DFT results

Ra3Fe2CmO9 in P-3m1 | r2SCAN+U shifted to the HSE06 gap | refractive index at 589 nm (across c) 3.28 | refractive index at 589 nm (along c) 3.95
rhombohedral Pt$_2$S$_3$Tl in R$\bar{3}$m, No. 166 | r2SCAN shifted to the HSE06 gap + SOC | refractive index at 589 nm (across c) 4.51 | refractive index at 589 nm (along c) 3.99
LiDyTe2 in P-3m1 | r2SCAN+rVV10 shifted to the HSE06 gap | refractive index at 589 nm (across c) 3.47 | refractive index at 589 nm (along c) 3.17
rhombohedral Ce$_3$Li$_4$Se$_8$ in R$\bar{3}$m, No. 166 | r2SCAN+rVV10 shifted to the HSE06 gap | refractive index at 589 nm (across c) 3.55 | refractive index at 589 nm (along c) 2.91
orthorhombic Bi$_3$Br$_2$NaO$_4$ in Amm2, No. 38 | r2SCAN shifted to the HSE06 gap + SOC | refractive index at 589 nm (along a) 2.42 | refractive index at 589 nm (along b) 2.43 | refractive index at 589 nm (along c) 2.23
orthorhombic CsMgRbSn in Amm2, No. 38 | r2SCAN shifted to the HSE06 gap | refractive index at 589 nm (along a) 3.89 | refractive index at 589 nm (along b) 2.32 | refractive index at 589 nm (along c) 3.51
monoclinic C$_5$H$_6$N$_2$S in C2/c, No. 15 | r2SCAN+rVV10 shifted to the HSE06 gap | refractive index at 589 nm (along b) 1.80 | refractive index at 589 nm (at 22° from a) 1.97 | refractive index at 589 nm (at 33° from c) 2.32
Li2Sr2ZrS5 in C2/m | r2SCAN shifted to the HSE06 gap | refractive index at 589 nm (at 20° from a) 2.39 | refractive index at 589 nm (along b) 2.59 | refractive index at 589 nm (at 50° from c) 2.60
monoclinic B$_5$Ba$_3$Be$_2$HO$_{13}$ in Cm, No. 8 | r2SCAN shifted to the HSE06 gap | refractive index at 589 nm (at 45° from a) 1.63 | refractive index at 589 nm (along b) 1.68 | refractive index at 589 nm (at 24° from c) 1.68
NiPdF5 in P-1 | r2SCAN+U shifted to the HSE06 gap | refractive index at 589 nm (at 46° from a) 1.73 | refractive index at 589 nm (at 33° from c) 1.85 | refractive index at 589 nm (at 57° from c) 2.80
monoclinic AlBaTe$_4$Y in P2$_1$/m, No. 11 | r2SCAN+rVV10 shifted to the HSE06 gap | refractive index at 589 nm (at 40° from c) 2.98 | refractive index at 589 nm (at 23° from a) 3.09 | refractive index at 589 nm (along b) 3.09
tetragonal O$_3$PbZr in P4mm, No. 99 | r2SCAN shifted to the HSE06 gap | refractive index at 589 nm (across c) 2.38 | refractive index at 589 nm (along c) 2.36; vs observed: O3PbZr (Pbam): refractive index = 2.18 (at 589 nm, middle principal value), refractive index = 2.16 (at 589 nm, least principal value)